Calculated properties

When CrW₃C₂N₂ (No. 156) is calculated with WC (remark: doubtful: it includes the strain energy of another functional's geometry), the formation energy is -0.29 eV per atom.
We ran DFT (LDA) on Pb2Zr3O8 (C2/m) (remark: doubtful: it includes the strain energy of another functional's geometry) and found that its formation energy is -3.01 eV per atom.
We ran DFT-PBEsol on Ba₂Ru₂O₇ (No. 227) and found that its formation energy is -1.66 eV per atom.
We ran r2SCAN+rVV10 on Sn₂GeZnSe₄ (No. 6) and found that its formation energy is -0.43 eV per atom.
We ran SevenNet-l3i5 (machine-learned potential) on Ga₃B₂P₂Sb₃ (No. 119) (remark: doubtful: it relaxed to a cell whose proportions differ from the given one's by over 8%) and found that its formation energy is 0.07 eV per atom.
We ran SOGGA11 on Ba2IrZnSe6 (Fm-3m) and found that its formation energy is -0.63 eV per atom.
We ran rVV10 on C₃H₉IPb (No. 11) and found that its formation energy is -0.13 eV per atom.
We ran DFT-PBEsol on HfFeBC (No. 129) (remark: not the ground state) and found that its formation energy is -0.63 eV per atom.
When Ti₂Ni₇ (No. 12) is calculated with DFT (LDA) (remark: doubtful: it includes the strain energy of another functional's geometry), the formation energy is -0.35 eV per atom.
We ran r2SCAN+rVV10 on SrHfPb2O6 (F-43m) and found that its formation energy is -2.34 eV per atom.
We ran PET-OMat-S (machine-learned potential) on TaMnIrRh (I-4m2) (remark: doubtful: it relaxed to a cell whose proportions differ from the given one's by over 8%) and found that its formation energy is -0.46 eV per atom.
We ran DFT-r2SCAN on K₂CaI₄ (No. 139) and found that its formation energy is -1.84 eV per atom.
When ordered Rb₀.₈Na₀.₂H (No. 166) is calculated with vdW-DF2 (remark: doubtful: it includes the strain energy of another functional's geometry), the formation energy is -0.29 eV per atom.
We ran r2SCAN+SOC on Au₆InSb (No. 25) (remark: doubtful: it includes the strain energy of another functional's geometry) and found that its formation energy is -0.01 eV per atom.
When Hf2Co6C (Fm-3m) (spins ferromagnetic) is calculated with DFT-r2SCAN (remark: doubtful: it includes the strain energy of another functional's geometry), the formation energy is -0.22 eV per atom.
When TlLaIn₂Cl₆ (No. 146) is calculated with DFT-PBEsol, the formation energy is -1.46 eV per atom.